C₈H₈Cl₄N₄Zn (No. 63) by r2SCAN+rVV10 -> 3d-projected electron count per Zn site in the occupied bands 10, mean energy of the filled zinc 3d states measured from the valence band edge -4.87 eV, 2p-projected electron count per C site in the occupied bands 2.5, mean energy of the filled carbon 2p states measured from the valence band edge -5.35 eV, 2p-projected electron count per N site in the occupied bands 3.5, mean energy of the filled nitrogen 2p states measured from the valence band edge -6.58 eV
Ca₃Mg₃InGa₂ (No. 189) by DFT-r2SCAN -> size of the Mg NMR quadrupolar coupling C_Q 3.12 MHz, highest Mg NQR frequency 0.924 MHz, V_zz(In) 8.66 ×10²¹ V/m², EFG asymmetry parameter η at the In site 0.00, size of the In NMR quadrupolar coupling C_Q 162 MHz, highest In NQR frequency 26.9 MHz
NaCaGeO3(OH) (P21) by DFT-r2SCAN -> energy separation between the two highest valence bands 0.00 eV
LiMn₃Br₈ (No. 166) by r2SCAN+U+rVV10 -> Fermi-level density of states 0.73 per eV per atom
Y₃Mg₂RuIr₂Zn (No. 38) by DFT-r2SCAN -> 4d-projected electron count per Y site in the occupied bands 2.1, centroid of the occupied Y 4d PDOS (E_F = 0) -2.53 eV, 4d-projected electron count per Ru site in the occupied bands 8.1, centroid of the occupied Ru 4d PDOS (E_F = 0) -1.57 eV, 5d-projected electron count per Ir site in the occupied bands 8.4, centroid of the occupied Ir 5d PDOS (E_F = 0) -2.38 eV
Sc₂Pt₂Ga₃Ge (No. 8) by DFT-r2SCAN -> volume-normalized absorption cross section of a small nanosphere in water (400–700 nm) 13 μm²/μm³, volume-normalized absorption cross section of a small nanosphere in water (700–1350 nm) 4.7 μm²/μm³
Ti₃Pd₄Al₂ (No. 12) by DFT-r2SCAN -> ω_p 2.22 eV, Fermi-surface rms average of v_F 2.30 ×10⁵ m/s, ρλ 25.1 ×10⁻¹⁶ Ω m², lowest Drude plasma frequency 1.78 eV, plasma frequency along the direction where it is highest 2.50 eV, ρλ product along the best axis 21.6 ×10⁻¹⁶ Ω m²
K4SnO3 (Pbca) by DFT-r2SCAN -> energy separation between the two highest valence bands 0.00 eV